Calculated properties

We ran HSE on Ga substituting for Sn (site 1 of 3) in CaNb6Sn6 in P6/mmm (1 in 12) and found that its mean density of states in a window of roughly ±0.4 eV centred on EF is 0.425 states/eV per atom.
We ran PET-OMAD-S (machine-learned potential) on triclinic OsRuZr8 in P-1, #2 and found that its ΔEf is -0.26 eV per atom.
We ran GGA-PBEsol on tetragonal Cr2Rh3Zn in P4/mmm, #123 and found that its bulk modulus B is 221 GPa.
When a (11-20)-oriented surface of rhombohedral CuSr in R-3m, #166 (t_film = 8.5 Å) is calculated with r²SCAN, the surface energy γ is 0.65 J/m².